Simulation summary

r2SCAN+rVV10 gives a surface W atom (bonded to H and 10 W, and to C of the adsorbate; level with the adsorbate-free surface's top heavy atom; one of 2 alike) beside intact adsorbed MgCp2 on pristine tungsten (110) substrate (coverage 0.88 × 10¹⁴ cm⁻²) (remark: partly dissociated, with a bond stretched by over 18%) a d(W–H) of 2.03 Å, a shortest W–W bond of 2.65 Å, a longest W–W bond of 3.21 Å and a surface–adsorbate W–C bond length of 2.29 Å.